DFT results

We ran optB88-vdW//r2SCAN+rVV10 on the reaction O-H* + MoCl5 → O-MoCl4* + HCl at a full inhibitor layer of trimethoxy(propyl)silane (bound by Si(nPr)(OMe)3 + H* → SiC5H13O2* + CH4O; 2.0 per nm²) on OH-terminated amorphous TiO<sub>2</sub> (4.1 OH nm⁻²) (cell footprint 1.46 nm²) (remark: not checked against measurements; from a constrained structure, not a true saddle; one patch of a glass that a learned potential made) and found that its ΔE‡ relative to the separated reactants is -0.17 eV, its ΔE‡ (from the adsorbed state) is 0.80 eV and its shift of the transition-state energy by the inhibitor, inhibited less uninhibited surface, each at its best site is 0.73 eV.

When the reaction [C6H4N3]* + HfCl4 → Cl* + [C6H4N3]HfCl3 at a full inhibitor layer of benzotriazole (bound by benzotriazole + NH2* → C6H4N3* + NH3; 3.4 per nm²) on amorphous Si<sub>3</sub>N<sub>4</sub>, surface groups: 4.3 NH<sub>2</sub>/nm² + 4.3 NH/nm² (cell footprint 1.16 nm²) is calculated with HSE06-D3(BJ)//r2SCAN+rVV10 (remark: not checked against measurements; its edge-sharing tetrahedra may be unusually reactive; one patch of a glass that a learned potential made; the slab has a lower form), the ΔE‡ relative to the separated reactants is 1.09 eV, the ΔE‡ (from the adsorbed state) is 1.86 eV, the E(adsorbed products) − E(separated reactants) is -0.42 eV and the overall energy change of reaction from isolated reactants to isolated products is 0.27 eV.

We ran r2SCAN on r2SCAN+rVV10 geometries on the reaction Si-N + H2O → Si-OH + H-N of one molecule with one Si-N bond in hydrogenated amorphous silicon carbonitride (SiCN:H) with 39% H (modelled as Si36N22C28H54) (at one 1.72 Å bond picked as typical, with the attacked Si bonded to 3 N and 1 C, and the leaving N to 1 H and 2 Si at angles of 118° and 128° to the bond) (remark: barely checked against measurements; the glass is a bond-switching model; other bonds change too; probably about 0.2 eV too low, to judge by coupled cluster on molecules; leaves out any barrier to the bond's final parting) and found that its relative TS energy ΔE<sub>TS</sub> (w.r.t. the gas-phase reactant and guest-free glass) is 1.86 eV and its activation energy relative to the molecule's lowest-energy state next to the bond is 1.98 eV.

When the reaction MoCp2H2 → C10H11Mo* + H* (by C-H scission; MoCp2H2 = bis(cyclopentadienyl)dihydridomolybdenum) on bare Mo(110) surface (cell footprint 1.12 nm²) is calculated with rev-vdW-DF2//r2SCAN+rVV10 (remark: r2SCAN+rVV10 missed its lab check on barriers), the ΔE‡ relative to the separated reactants is -2.76 eV.

We ran optB88-vdW//r2SCAN+rVV10 on the reaction O-H* + HfCl4 → O-HfCl3* + HCl at a full inhibitor layer of (dimethylamino)trimethylsilane (bound by SiMe3(NMe2) + H* → SiC3H9* + C2H7N; 2.5 per nm²), less one molecule per cell, on OH-terminated amorphous HfO<sub>2</sub> (6.7 OH nm⁻²) (cell footprint 1.19 nm²) (remark: not checked against measurements; from a constrained structure, not a true saddle; one patch of a glass that a learned potential made; the products lie above the transition state) and found that its ΔE‡ relative to the separated reactants is -1.02 eV and its shift of the transition-state energy by the inhibitor, inhibited less uninhibited surface, each at its best site is 0.47 eV.

We ran optB88-vdW//r2SCAN+rVV10 on the reaction O-[C4H12NSi]* + MoOCl4 → O-MoOCl3* + [C4H12NSi]Cl at a full inhibitor layer of bis(dimethylamino)dimethylsilane (bound by SiMe2(NMe2)2 + H* → SiC4H12N* + C2H7N; 1.8 per nm²), less one molecule per cell, on OH-terminated amorphous Al<sub>2</sub>O<sub>3</sub> (7.2 OH nm⁻²) (cell footprint 1.11 nm²) (remark: not checked against measurements; an unconfirmed saddle; one patch of a glass that a learned potential made; other bonds change too; the slab has a lower form) and found that its ΔE‡ relative to the separated reactants is -0.82 eV and its ΔE‡ (from the adsorbed state) is 0.21 eV.

We ran rev-vdW-DF2//r2SCAN+rVV10 on the reaction [C5H9O2]* + Ru(tmm)(CO)3 → [C5H9O2]Ru(tmm)(CO)2* + CO (Ru(tmm)(CO)3 = tricarbonyl(trimethylenemethane)ruthenium) at a full inhibitor layer of pivalic acid (bound by tBuCOOH → C5H9O2* + ½ H2; 3.9 per nm²) on bare TiN(100) (1.78 nm² cell) (remark: not checked against measurements; from a constrained structure, not a true saddle; the reference layer relaxed to a lower form) and found that its ΔE‡ relative to the separated reactants is 8.97 eV.

When the reaction Si-N + CH3OH → Si-OCH3 + H-N of one molecule with one Si-N bond in hydrogenated amorphous silicon nitride (SiN:H) with 20% H (modelled as Si44N62H26) (at one 1.74 Å bond picked as typical, with the attacked Si bonded to 1 H and 3 N, and the leaving N to 3 Si at angles of 111° and 126° to the bond) is calculated with rev-vdW-DF2 on r2SCAN+rVV10 geometries (remark: barely checked against measurements; the glass is a bond-switching model; probably about 0.2 eV too low, to judge by coupled cluster on molecules; the attacked bond doesn't fully break), the relative TS energy ΔE<sub>TS</sub> (w.r.t. the gas-phase reactant and guest-free glass) is 2.62 eV and the activation energy relative to the molecule's lowest-energy state next to the bond is 1.07 eV.